Computed values

Rh(hfac)(CO)2 adsorbed on Rh(111) precovered with 11.4 Al per nm², 1.57 nm² cell, hfac: hexafluoroacetylacetonate | optB88-vdW//rev-vdW-DF2 (remark: the same calculation in rev-vdW-DF2 missed its lab check on clean surfaces; the surface itself rearranges; it may split as it lands; the layer has a lower arrangement that the search missed; the search may have missed a lower arrangement of the layer) | adsorption energy (negative if bound): -5.60 eV
adsorbed MoOCl4 on Mo(110) with preadsorbed CO at 5.3 per nm², in-plane cell area 1.12 nm² | optB88-vdW//rev-vdW-DF2 (remark: the same calculation in rev-vdW-DF2 missed its lab check on clean surfaces; a pose with a barely broken bond is lower; an adsorbed state may be short-lived; it may split as it lands) | adsorption energy (negative if bound): -5.17 eV | change in adsorption energy from the clean surface (positive if weaker): 0.81 eV